First-principles data

crystal, symmetry, functional, CaO₃–MgO₃ mixing energy (Aea2 endmembers as reference) [meV/atom]
MgCaO₆, C2, DFT-r2SCAN, -15.20